Calculations on the Al/Ir-terminated (110) face of IrAl with one tin atom substituted at a top-layer aluminum site with rev-vdW-DF2 yield a height of Sn above the clean surface's top atoms of 0.55 Å, a displacement of Sn from the lattice site of 0.55 Å, a distance from Sn to the nearest Ir of 2.74 Å, a distance from Sn to the nearest Al of 3.10 Å, a Bader charge of Sn of 0.57 e and a largest displacement of a host atom of 0.07 Å.

With rev-vdW-DF2, we obtain for stepped Ru(10-15) with one top-plane Ru atom replaced by Sn a height of Sn above the clean surface's top atoms of 0.38 Å, a displacement of Sn from the lattice site of 0.38 Å, a distance from Sn to the nearest Ru of 2.80 Å, a Bader charge of Sn of 0.28 e and a largest displacement of a host atom of 0.10 Å.

Calculations on one Sn atom filling a single Al vacancy 4.2 Å beneath the Al/Ni-terminated (110) facet of NiAl with rev-vdW-DF2 yield a height of Sn above the clean surface's top atoms of -4.13 Å, a displacement of Sn from the lattice site of 0.03 Å, a distance from Sn to the nearest Ni of 2.57 Å, a distance from Sn to the nearest Al of 2.92 Å, a Bader charge of Sn of 0.10 e and a largest displacement of a host atom of 0.13 Å.

Calculations on stepped Rh(211) with one top-plane Rh atom replaced by Sn with rev-vdW-DF2 yield a height of Sn above the clean surface's top atoms of 0.29 Å, a displacement of Sn from the lattice site of 0.30 Å, a distance from Sn to the nearest Rh of 2.76 Å, a Bader charge of Sn of 0.53 e and a largest displacement of a host atom of 0.06 Å.